Relaxed structures from a DFT study of these cases:
- an O vacancy with added H near the interface of orthorhombic Hf0.5Zr0.5O2(100) on amorphous SiO2
- an O vacancy near the interface of orthorhombic Hf0.5Zr0.5O2(100) on amorphous SiO2

They can include metastable forms and reference structures, such as a clean host or a free molecule. Learned potentials proposed many of the starting structures, and made any amorphous part.

A periodic cell (HHf25O173Si37Zr25, net moment 1 μB), relaxed in r2SCAN:
261
Lattice="11.3069 0 0 0.0483 11.343 0 0 0 25.8547" pbc="T T T"
O 9.694 7.961 -0.001
O 11.198 10.241 0.024
O 2.881 5.981 0.14
O 6.749 1.034 0.16
O 4.95 7.626 0.21
O 7.272 8.809 0.237
O 9.322 1.859 0.287
O 0.357 6.753 0.301
O 4.878 4.077 0.398
O 2.456 10.893 0.364
Zr 9.131 4.091 0.944
Zr 2.432 1.81 0.953
Hf 1.105 4.955 0.957
Hf 3.565 9.273 1.056
Zr 11.309 8.576 1.179
Zr 4.653 5.812 1.277
Zr 6.85 10.657 1.271
Hf 10.48 0.579 1.431
Hf 5.92 2.745 1.357
Hf 8.24 7.364 1.386
O 8.816 10.707 1.731
O 4.265 1.553 1.77
O 10.939 3.653 1.822
O 6.608 6.155 1.836
O 1.876 8.41 1.873
O 7.706 3.28 2.419
O 5.334 10.045 2.398
O 0.957 1.048 2.454
O 2.045 3.368 2.456
O 9.928 7.889 2.546
O 3.217 5.543 2.645
O 8.915 5.574 2.567
O 4.177 7.875 2.642
O 6.495 0.984 2.745
O 11.055 10.199 2.68
O 0.721 6.091 2.916
O 7.5 8.645 2.943
O 5.303 3.986 3
O 3.029 10.681 3.016
O 9.809 1.585 3.1
Zr 4.613 0.467 3.616
Zr 0.283 2.812 3.618
Zr 7.079 5.075 3.639
Zr 2.445 7.294 3.612
Zr 9.29 9.658 3.714
Hf 5.668 8.552 3.949
Hf 7.969 1.777 4.013
Hf 3.449 4.04 4.014
Hf 10.329 6.263 4.003
Hf 1.276 10.844 3.978
O 5.834 6.492 4.444
O 3.526 1.949 4.459
O 10.363 4.206 4.5
O 1.268 8.758 4.489
O 8.115 11.062 4.517
O 0.536 1.242 5.03
O 7.314 3.514 5.037
O 9.601 8.05 5.039
O 5.087 10.3 5.03
O 2.779 5.775 5.114
O 8.493 5.784 5.194
O 3.961 8.05 5.248
O 1.711 3.514 5.251
O 10.737 10.341 5.268
O 6.214 1.252 5.351
O 6.997 8.776 5.638
O 9.205 1.976 5.732
O 4.704 4.21 5.718
O 0.219 6.482 5.705
O 2.502 11.044 5.71
Zr 2.343 1.763 6.301
Zr 9.133 4.038 6.283
Zr 4.592 6.309 6.272
Zr 0.106 8.591 6.274
Zr 6.885 10.84 6.284
Hf 10.405 0.598 6.602
Hf 8.165 7.386 6.561
Hf 3.675 9.646 6.609
Hf 5.868 2.832 6.668
Hf 1.397 5.101 6.662
O 6.453 6.197 7.071
O 1.96 8.522 7.127
O 4.162 1.687 7.207
O 10.984 3.952 7.155
O 8.705 10.808 7.177
O 0.868 1.089 7.601
O 9.928 7.908 7.621
O 7.638 3.39 7.664
O 3.175 5.628 7.703
O 5.437 10.185 7.67
O 8.815 5.651 7.814
O 4.308 7.939 7.844
O 11.064 10.186 7.832
O 6.538 1.115 8.02
O 2.021 3.38 7.994
O 0.793 6.246 8.344
O 7.54 8.504 8.257
O 9.802 1.746 8.365
O 5.242 3.93 8.439
O 3.103 10.781 8.384
Zr 6.977 5.204 8.866
Zr 2.543 7.402 8.892
Zr 9.236 9.687 8.885
Zr 4.775 0.576 9.013
Zr 0.165 2.893 8.977
Hf 1.242 10.829 9.143
Hf 10.253 6.345 9.178
Hf 5.727 8.652 9.249
Hf 7.999 1.871 9.323
Hf 3.455 4.013 9.379
O 5.694 6.553 9.686
O 1.292 8.78 9.661
O 10.334 4.351 9.814
O 3.598 1.969 10.003
O 8.426 11.259 9.979
O 0.623 1.207 10.118
O 9.689 8.101 10.204
O 7.294 3.652 10.25
O 2.779 5.793 10.311
O 5.189 10.375 10.3
O 8.386 5.968 10.393
O 10.776 10.34 10.37
O 3.923 8.17 10.526
O 6.312 1.32 10.722
O 1.645 3.536 10.705
O 7.22 8.98 10.735
O 0.096 6.564 10.999
O 9.256 2.22 11.059
O 2.355 10.915 11.125
O 4.714 4.272 11.232
Zr 0.196 8.661 11.446
Zr 2.19 1.605 11.532
Zr 4.477 6.408 11.496
Hf 10.045 0.442 11.618
Zr 8.945 4.259 11.586
Hf 8.339 7.571 11.752
Zr 6.84 10.751 11.763
Hf 6.152 3.015 11.937
Hf 1.251 5.281 11.913
O 6.423 6.62 12.152
O 1.896 8.283 12.299
Hf 3.411 9.559 12.285
O 10.832 4.063 12.545
O 0.287 1.544 12.611
O 8.481 11.306 12.625
O 9.907 8.28 12.862
O 3.059 5.834 12.96
O 8.801 5.991 13.045
O 10.992 10.414 12.954
O 3.453 1.314 13.057
O 5.141 10.659 13.077
O 4.618 7.946 13.152
O 7.221 8.753 13.245
O 7.282 4.115 13.307
O 6.014 1.651 13.386
Si 0.197 2.913 13.436
O 1.781 3.411 13.428
Si 6.155 7.591 13.49
O 0.772 6.043 13.749
Si 4.765 0.744 13.832
H 4.239 3.616 14.014
Si 10.353 9.363 14.016
O 2.707 10.004 14.12
Si 7.78 5.418 14.179
Si 2.229 6.254 14.373
Si 2.918 3.623 14.642
O 6.605 6.505 14.634
O 0.328 8.807 14.814
O 10.871 2.686 14.858
Si 1.901 9.067 15.145
O 9.201 9.623 15.13
O 2.582 7.59 15.175
O 2.631 5.026 15.371
O 4.635 0.757 15.469
O 8.599 5.1 15.53
O 2.685 2.413 15.68
O 0.291 0.326 15.959
Si 10.947 1.776 16.191
Si 3.997 1.875 16.468
O 9.536 7.404 16.489
O 9.41 1.554 16.626
O 4.934 3.221 16.603
Si 9.221 8.991 16.642
O 1.819 9.666 16.668
Si 9.375 5.824 16.76
O 10.756 5.028 17.046
Si 0.55 10.551 17.14
O 0.441 2.638 17.299
O 7.414 3.096 17.313
O 7.793 9.182 17.441
O 10.465 9.724 17.398
Si 5.974 3.628 17.781
Si 8.609 2.188 17.872
O 3.64 1.398 17.973
Si 11.013 3.825 18.117
O 6.062 5.205 18.168
O 8.613 5.609 18.151
O 0.822 0.028 18.499
O 7.988 0.972 18.72
O 9.654 3.123 18.702
Si 7.07 8.939 18.907
Si 7.309 5.837 19.037
O 5.528 2.797 19.091
O 5.452 9.081 19.183
O 0.621 4.329 19.323
O 7.3 7.408 19.329
Si 4.253 1.861 19.417
O 1.254 6.904 19.674
O 7.785 9.969 19.926
Si 8.425 0.081 19.991
Si 0.305 10.97 19.962
O 10.055 11.282 20.043
O 0.545 9.39 20.053
O 4.771 0.557 20.19
O 7.441 5.058 20.438
Si 1.132 5.435 20.354
O 3.071 8.721 20.404
O 3.278 2.645 20.46
Si 1.529 8.24 20.558
Si 4.678 8.788 20.605
O 2.599 5.091 20.908
O 0.971 0.442 21.141
O 5.048 4.389 21.232
O 7.984 0.876 21.297
O 5.19 7.431 21.334
Si 3.54 3.923 21.46
O 0.157 5.524 21.647
Si 6.559 4.609 21.713
O 5.051 9.915 21.713
Si 4.699 0.146 21.759
O 1.046 7.944 22.082
O 7.177 3.238 22.276
O 3.256 0.407 22.369
Si 7.232 1.645 22.463
Si 1.685 0.646 22.561
O 5.756 1.01 22.623
O 6.501 5.767 22.847
Si 0.444 6.617 22.817
Si 5.463 7.015 22.882
O 3.35 3.699 23.058
O 1.393 2.125 23.153
O 4.085 6.67 23.635
O 10.396 6.754 23.677
O 6.17 8.216 23.731
O 1.227 10.905 23.665
O 8.12 1.395 23.794
O 1.614 6.2 23.834
Si 2.502 2.838 24.143
Si 2.823 6.927 24.652
O 3.311 1.711 24.954
O 2.658 8.455 25.154
Si 5.887 8.657 25.242
Si 7.942 1.881 25.296
Si 10.201 6.416 25.265
Si 1.148 11.075 25.255
O 1.874 3.557 25.505
O 10.701 4.771 25.52
O 7.444 3.381 25.646
O 5.217 10.082 25.63
O 0.601 1.199 25.78
O 8.652 5.867 25.804

A periodic cell (HHf25O173Si37Zr25, charge -1), relaxed in r2SCAN:
261
Lattice="11.3069 0 0 0.0483 11.343 0 0 0 25.8547" pbc="T T T"
O 9.699 7.961 -0.001
O 11.207 10.233 0.019
O 2.886 5.981 0.138
O 6.755 1.031 0.154
O 4.951 7.625 0.213
O 7.276 8.81 0.233
O 9.329 1.859 0.284
O 0.365 6.757 0.297
O 4.884 4.082 0.383
O 2.463 10.896 0.367
Zr 9.134 4.094 0.947
Zr 2.43 1.81 0.959
Hf 1.11 4.961 0.973
Hf 3.57 9.282 1.08
Zr 11.314 8.575 1.185
Zr 4.655 5.808 1.284
Zr 6.855 10.658 1.278
Hf 10.485 0.577 1.433
Hf 5.918 2.749 1.352
Hf 8.242 7.366 1.387
O 8.821 10.707 1.722
O 4.265 1.556 1.764
O 10.942 3.653 1.818
O 6.612 6.155 1.826
O 1.88 8.409 1.872
O 0.963 1.045 2.45
O 7.705 3.279 2.409
O 5.335 10.042 2.4
O 2.043 3.365 2.451
O 9.929 7.889 2.546
O 3.204 5.54 2.636
O 8.916 5.575 2.561
O 4.178 7.872 2.647
O 6.493 0.984 2.734
O 11.057 10.2 2.678
O 0.717 6.091 2.908
O 7.5 8.649 2.935
O 5.299 3.999 2.98
O 3.033 10.676 3.007
O 9.811 1.586 3.09
Zr 4.619 0.469 3.626
Zr 0.283 2.811 3.624
Zr 7.08 5.077 3.64
Zr 2.448 7.293 3.625
Zr 9.294 9.655 3.722
Hf 7.969 1.776 4.01
Hf 3.447 4.041 4.017
Hf 10.33 6.263 4.009
Hf 5.673 8.551 3.959
Hf 1.282 10.84 3.984
O 3.526 1.95 4.449
O 5.838 6.494 4.432
O 10.364 4.205 4.487
O 1.269 8.756 4.484
O 8.113 11.061 4.504
O 0.537 1.239 5.024
O 7.312 3.513 5.02
O 9.599 8.047 5.037
O 5.086 10.3 5.031
O 2.776 5.773 5.109
O 1.712 3.513 5.245
O 8.496 5.781 5.187
O 6.21 1.251 5.331
O 3.963 8.047 5.25
O 10.742 10.335 5.262
O 7 8.777 5.631
O 9.207 1.97 5.712
O 4.706 4.211 5.696
O 0.223 6.481 5.695
O 2.51 11.045 5.702
Zr 2.343 1.765 6.313
Zr 9.133 4.034 6.285
Zr 4.591 6.307 6.284
Zr 0.103 8.586 6.287
Zr 6.883 10.846 6.289
Hf 10.405 0.595 6.605
Hf 8.16 7.382 6.57
Hf 3.677 9.647 6.622
Hf 5.863 2.834 6.665
Hf 1.393 5.097 6.675
O 10.985 3.946 7.14
O 6.452 6.195 7.055
O 1.958 8.529 7.124
O 4.163 1.677 7.199
O 8.709 10.796 7.16
O 0.876 1.075 7.593
O 7.639 3.385 7.636
O 9.923 7.904 7.617
O 3.168 5.636 7.695
O 5.444 10.184 7.674
O 8.816 5.647 7.806
O 4.305 7.941 7.844
O 11.063 10.182 7.828
O 6.544 1.11 7.99
O 2.015 3.382 7.997
O 9.806 1.745 8.328
O 0.779 6.254 8.335
O 7.534 8.501 8.252
O 5.222 3.935 8.394
O 3.109 10.778 8.383
Zr 6.983 5.196 8.877
Zr 2.541 7.395 8.9
Zr 9.23 9.676 8.889
Zr 4.798 0.573 9.025
Zr 0.151 2.892 8.99
Hf 1.248 10.823 9.141
Hf 10.24 6.325 9.198
Hf 8.004 1.871 9.316
Hf 5.727 8.643 9.266
Hf 3.474 4.005 9.401
O 5.69 6.56 9.678
O 1.294 8.777 9.662
O 10.335 4.351 9.795
O 3.6 1.961 9.997
O 8.441 11.255 9.952
O 0.635 1.2 10.113
O 7.24 3.63 10.184
O 9.68 8.096 10.209
O 2.752 5.786 10.304
O 5.169 10.365 10.31
O 8.353 5.972 10.399
O 10.782 10.332 10.36
O 3.906 8.158 10.527
O 6.32 1.287 10.681
O 1.646 3.521 10.721
O 7.219 8.989 10.736
O 9.308 2.209 10.986
O 0.094 6.567 10.996
O 2.354 10.911 11.128
O 4.741 4.309 11.176
Zr 0.183 8.657 11.443
Zr 2.203 1.598 11.539
Zr 4.471 6.377 11.491
Hf 10.055 0.443 11.592
Zr 8.83 4.215 11.641
Hf 8.323 7.561 11.762
Zr 6.826 10.775 11.779
Hf 1.212 5.261 11.91
Hf 6.208 2.998 11.957
O 6.403 6.637 12.167
O 1.873 8.276 12.314
Hf 3.4 9.538 12.28
O 0.29 1.528 12.613
O 10.797 4.043 12.55
O 8.5 11.297 12.601
O 9.901 8.268 12.869
O 10.997 10.4 12.947
O 3.031 5.815 12.951
O 3.47 1.313 13.071
O 8.743 6.007 13.088
O 5.109 10.616 13.082
O 4.586 7.94 13.162
O 7.199 8.777 13.241
O 6.095 1.523 13.338
Si 0.18 2.901 13.428
O 1.769 3.393 13.432
O 7.166 4.152 13.432
Si 6.13 7.619 13.495
Si 4.787 0.721 13.815
O 0.748 6.025 13.756
H 4.236 3.604 14.002
Si 10.347 9.36 14.009
O 2.693 9.995 14.127
Si 7.722 5.453 14.229
Si 2.211 6.24 14.363
Si 2.915 3.613 14.629
O 6.572 6.574 14.676
O 0.309 8.809 14.834
O 10.865 2.673 14.859
Si 1.889 9.054 15.142
O 9.197 9.628 15.132
O 2.557 7.573 15.178
O 2.625 5.014 15.364
O 4.671 0.773 15.459
O 8.553 5.146 15.583
O 2.699 2.412 15.685
O 0.314 0.328 15.964
Si 10.959 1.773 16.19
Si 4.022 1.883 16.455
O 9.551 7.424 16.528
O 9.427 1.536 16.64
O 4.953 3.234 16.602
Si 9.225 9.008 16.645
O 1.818 9.648 16.675
Si 9.378 5.843 16.784
O 10.756 5.029 17.04
Si 0.561 10.55 17.14
O 0.449 2.642 17.298
O 7.434 3.099 17.312
O 7.795 9.2 17.449
O 10.462 9.75 17.406
Si 5.995 3.639 17.774
Si 8.622 2.185 17.874
O 3.674 1.402 17.966
Si 11.017 3.828 18.111
O 6.095 5.215 18.166
O 8.656 5.626 18.202
O 0.839 0.025 18.504
O 7.986 0.978 18.725
O 9.665 3.12 18.705
Si 7.072 8.95 18.91
O 5.546 2.817 19.092
Si 7.327 5.847 19.051
O 5.454 9.092 19.188
O 0.623 4.337 19.319
O 7.299 7.42 19.336
Si 4.276 1.872 19.409
O 1.257 6.91 19.675
O 7.785 9.977 19.936
Si 8.428 0.088 19.993
Si 0.309 10.974 19.961
O 10.059 11.291 20.038
O 0.541 9.393 20.062
O 4.797 0.575 20.191
O 3.291 2.653 20.448
Si 1.135 5.44 20.352
O 3.071 8.729 20.405
O 7.444 5.072 20.455
Si 1.529 8.245 20.561
Si 4.678 8.796 20.608
O 2.602 5.093 20.903
O 0.968 0.446 21.145
O 5.049 4.397 21.239
O 7.991 0.887 21.3
O 5.191 7.44 21.338
Si 3.542 3.924 21.459
O 0.163 5.527 21.647
Si 6.559 4.618 21.725
O 5.047 9.926 21.714
Si 4.706 0.159 21.758
O 1.048 7.947 22.083
O 7.178 3.245 22.282
O 3.259 0.428 22.353
Si 7.239 1.651 22.469
Si 1.688 0.654 22.563
O 5.764 1.013 22.629
Si 0.449 6.619 22.821
O 6.5 5.776 22.856
Si 5.461 7.024 22.889
O 3.346 3.697 23.053
O 1.389 2.132 23.152
O 4.082 6.675 23.633
O 10.4 6.755 23.677
O 6.164 8.228 23.733
O 1.242 10.907 23.664
O 8.131 1.398 23.794
O 1.621 6.204 23.832
Si 2.499 2.84 24.148
Si 2.826 6.934 24.66
O 3.309 1.709 24.948
O 2.662 8.462 25.155
Si 7.949 1.881 25.3
Si 10.206 6.417 25.269
Si 5.884 8.66 25.25
Si 1.157 11.071 25.257
O 1.876 3.56 25.508
O 10.707 4.775 25.522
O 7.449 3.382 25.638
O 5.216 10.086 25.637
O 0.604 1.196 25.775
O 8.656 5.868 25.799

A periodic cell (HHf25O173Si37Zr25, net moment 1 μB), relaxed in r2SCAN:
261
Lattice="11.3069 0 0 0.0483 11.343 0 0 0 25.8547" pbc="T T T"
O 11.2 10.261 0.025
O 6.74 1.064 0.167
O 2.877 5.996 0.155
O 4.95 7.642 0.217
O 7.271 8.828 0.238
O 9.316 1.892 0.308
O 0.352 6.771 0.304
O 4.868 4.097 0.408
O 2.458 10.912 0.365
Zr 2.433 1.837 0.943
Hf 1.099 4.967 0.947
Zr 9.124 4.122 0.96
Hf 3.566 9.29 1.052
Zr 11.308 8.597 1.181
Zr 4.653 5.832 1.287
Zr 6.847 10.682 1.268
Hf 10.481 0.603 1.435
Hf 5.918 2.773 1.371
Hf 8.24 7.393 1.393
O 8.814 10.73 1.732
O 4.262 1.578 1.766
O 10.931 3.682 1.83
O 6.608 6.181 1.846
O 1.876 8.433 1.873
O 7.705 3.312 2.439
O 2.043 3.406 2.439
O 5.335 10.076 2.398
O 0.958 1.082 2.452
O 8.911 5.607 2.582
O 9.926 7.92 2.552
O 6.497 1.014 2.745
O 3.227 5.579 2.665
O 4.178 7.91 2.651
O 11.056 10.227 2.682
O 0.719 6.12 2.927
O 5.304 4.017 3.009
O 7.499 8.671 2.955
O 3.028 10.709 3.02
O 9.808 1.608 3.11
Zr 4.612 0.499 3.617
Zr 0.282 2.846 3.619
Zr 2.444 7.324 3.618
Zr 7.076 5.112 3.654
Zr 9.289 9.691 3.72
Hf 7.967 1.81 4.02
Hf 3.445 4.074 4.024
Hf 10.328 6.298 4.013
Hf 5.667 8.586 3.959
Hf 1.277 10.877 3.978
O 3.511 1.981 4.449
O 10.354 4.237 4.509
O 5.836 6.527 4.458
O 1.263 8.788 4.493
O 8.113 11.095 4.522
O 0.53 1.276 5.027
O 5.087 10.334 5.031
O 7.314 3.554 5.061
O 2.771 5.811 5.128
O 9.596 8.088 5.054
O 1.702 3.55 5.246
O 8.491 5.828 5.215
O 6.203 1.292 5.333
O 3.961 8.08 5.258
O 10.737 10.378 5.272
O 4.704 4.249 5.715
O 0.206 6.515 5.719
O 6.988 8.807 5.666
O 2.499 11.076 5.711
O 9.191 2.012 5.754
Zr 2.333 1.793 6.293
Zr 9.133 4.082 6.298
Zr 4.592 6.345 6.286
Zr 0.108 8.627 6.276
Zr 6.877 10.888 6.291
Hf 10.394 0.63 6.605
Hf 8.155 7.429 6.588
Hf 3.675 9.675 6.617
Hf 5.88 2.876 6.662
Hf 1.389 5.133 6.671
O 6.459 6.233 7.093
O 1.956 8.548 7.132
O 4.162 1.734 7.183
O 10.973 3.973 7.161
O 8.71 10.83 7.173
O 0.851 1.13 7.594
O 9.924 7.959 7.646
O 7.647 3.434 7.713
O 3.173 5.655 7.707
O 5.432 10.228 7.666
O 8.817 5.694 7.841
O 11.075 10.222 7.834
O 4.306 7.976 7.862
O 6.555 1.154 7.975
O 2.002 3.406 7.98
O 7.546 8.558 8.324
O 9.79 1.762 8.416
O 5.26 3.958 8.423
O 0.78 6.275 8.353
O 3.089 10.813 8.372
Zr 6.97 5.236 8.898
Zr 2.538 7.429 8.901
Zr 9.256 9.742 8.888
Zr 4.768 0.64 8.979
Zr 0.186 2.89 8.965
Hf 10.246 6.429 9.192
Hf 1.251 10.848 9.159
Hf 7.956 1.935 9.342
Hf 5.728 8.702 9.287
Hf 3.457 4.041 9.372
O 5.713 6.602 9.679
O 1.261 8.79 9.673
O 10.339 4.372 9.823
O 3.529 1.98 9.955
O 8.347 11.294 9.98
O 0.663 1.236 10.099
O 9.654 8.168 10.244
O 2.744 5.823 10.292
O 5.155 10.443 10.27
O 7.331 3.722 10.381
O 8.429 6.012 10.398
O 10.759 10.389 10.37
O 3.92 8.187 10.542
O 6.202 1.424 10.605
O 1.643 3.558 10.758
O 7.062 8.983 10.92
O 9.169 2.232 11.149
O 4.688 4.288 11.07
O 0.042 6.547 11.051
O 2.344 10.9 11.162
Zr 9.049 4.329 11.497
Zr 4.487 6.386 11.47
Zr 0.177 8.68 11.47
Zr 2.205 1.616 11.551
Hf 9.99 0.419 11.65
Zr 6.757 10.972 11.694
Hf 8.282 7.607 11.836
Hf 1.261 5.284 11.95
Hf 6.01 3.066 12.079
O 6.427 6.445 12.15
O 1.875 8.239 12.303
Hf 3.415 9.511 12.278
O 0.263 1.514 12.563
O 10.816 4.053 12.564
O 8.484 11.102 12.601
O 3.62 1.371 12.941
O 3.08 5.808 12.899
O 9.921 8.232 12.903
O 8.812 5.889 13.003
O 11.003 10.377 12.954
O 5.116 10.557 13.076
O 6.212 1.352 13.182
O 7.54 3.866 13.197
O 4.657 7.823 13.17
Si 0.108 2.845 13.438
H 4.969 3.65 13.495
O 7.309 8.392 13.507
O 1.681 3.325 13.592
Si 6.148 7.317 13.561
Si 4.841 0.697 13.773
O 0.875 5.946 13.854
Si 10.367 9.332 14.037
Si 7.839 5.21 14.136
O 2.703 9.99 14.105
Si 2.378 6.218 14.361
O 6.534 6.108 14.611
O 10.631 2.482 14.776
O 0.35 8.762 14.816
Si 1.923 9.034 15.132
Si 2.01 3.694 15.236
O 2.654 7.58 15.154
O 9.239 9.639 15.16
O 2.915 5.022 15.347
O 4.741 0.836 15.392
O 8.691 4.987 15.486
O 2.685 2.334 15.751
O 0.208 0.246 15.963
Si 10.794 1.665 16.169
Si 4.079 1.915 16.422
O 9.501 7.361 16.423
O 4.945 3.285 16.585
Si 9.231 8.95 16.645
O 9.296 1.429 16.696
Si 9.378 5.785 16.727
O 1.842 9.64 16.653
O 10.763 5.016 17.073
Si 0.555 10.488 17.141
O 0.314 2.573 17.236
O 7.404 3.122 17.299
O 10.499 9.62 17.424
O 7.813 9.155 17.462
Si 5.97 3.683 17.766
O 3.786 1.365 17.929
Si 8.534 2.169 17.91
Si 10.965 3.778 18.111
O 8.597 5.602 18.113
O 6.058 5.255 18.166
O 0.897 11.32 18.491
O 9.608 3.099 18.709
O 7.874 1.014 18.808
Si 7.079 8.922 18.924
Si 7.32 5.842 19.037
O 5.553 2.859 19.09
O 5.455 9.041 19.18
O 0.6 4.257 19.313
Si 4.321 1.862 19.388
O 7.344 7.405 19.372
O 1.185 6.862 19.654
O 7.765 9.969 19.946
Si 0.287 10.947 19.944
O 10.037 11.288 19.941
Si 8.404 0.079 20.012
O 0.514 9.367 20.073
O 4.857 0.584 20.194
Si 1.099 5.388 20.335
O 3.048 8.654 20.347
O 3.302 2.631 20.409
O 7.448 5.035 20.425
Si 1.5 8.198 20.533
Si 4.65 8.754 20.586
O 2.581 5.065 20.859
O 0.92 0.425 21.142
O 5.032 4.413 21.217
O 5.175 7.415 21.34
O 8.046 0.826 21.371
Si 3.534 3.907 21.418
Si 4.699 0.139 21.747
Si 6.549 4.596 21.695
O 0.156 5.475 21.655
O 4.977 9.897 21.691
O 1.054 7.898 22.065
O 7.134 3.204 22.244
O 3.244 0.449 22.312
Si 1.671 0.65 22.542
Si 7.233 1.619 22.481
O 5.775 0.941 22.65
O 6.504 5.752 22.835
Si 0.447 6.584 22.815
Si 5.463 7 22.885
O 3.332 3.684 23.016
O 1.367 2.126 23.139
O 4.09 6.656 23.65
O 10.4 6.75 23.674
O 6.169 8.206 23.732
O 1.248 10.911 23.665
O 8.124 1.431 23.818
O 1.616 6.188 23.844
Si 2.482 2.844 24.118
Si 2.823 6.928 24.656
O 3.294 1.723 24.936
O 2.661 8.46 25.15
Si 5.887 8.667 25.239
Si 7.938 1.914 25.316
Si 10.198 6.435 25.267
Si 1.152 11.093 25.253
O 1.865 3.577 25.482
O 10.692 4.788 25.525
O 5.217 10.095 25.622
O 7.436 3.413 25.667
O 0.599 1.217 25.777
O 8.648 5.894 25.814
O 9.695 7.982 25.852
